Simulation summary

formula  system  theory  remark  initial-state O 1s binding-energy shift (relative to its element's mean in the defect-free film) [eV]  initial-state O 1s binding-energy shift (relative to the same atom without the defect) [eV]
a-InGaZnO4  O atom (bonded to 1 Ga and 2 Zn; to 1 In, 1 Ga and 2 Zn without the defect; 3.16 Å from the defect) at interstitial H (charge +1; as a hydroxyl; nearest metals Zn at 2.3 Å, Ga at 2.5 Å, Zn at 2.6 Å, Ga at 2.7 Å and Zn at 3.4 Å)  DFT-r2SCAN  not checked against measurements; a learned potential made the glass; without the cell's charged background, about 0.2 eV higher per unit of positive charge; with the core hole its sign may differ  0.07  0.01